First-principles data

HfNb5N6 in C2/m, monoclinic by SevenNet-0 (machine-learned potential) → B_0 303 GPa
YIn5N6 in P-3m1 by PET-OMat-S+D3(BJ) (machine-learned potential) → B_0 156 GPa
GePb5C2 in R3m, rhombohedral by PET-MAD-S 1.6 (machine-learned potential) → B_0 39 GPa
BST50 in Fm-3m, cubic by rigid-ion Morse (force field) → B_0 165 GPa
Pb3SSe2 in P-3m1, trigonal by MACE-MPA-0 (machine-learned potential) → B_0 45 GPa
rock-salt vanadium nitride in Fm-3m, cubic, on the lattice of VC by DFT (PBEsol) → B_0 304 GPa [experimental value: VN (B1, Fm-3m): bulk modulus 268 GPa (film on MgO substrate, may not reflect bulk value)]
W2MoCrN4 in Cm, monoclinic by PET-OMat-S (machine-learned potential) → B_0 341 GPa
Li3Pb in Fm-3m, cubic by revPBE+D3(BJ) → B_0 31 GPa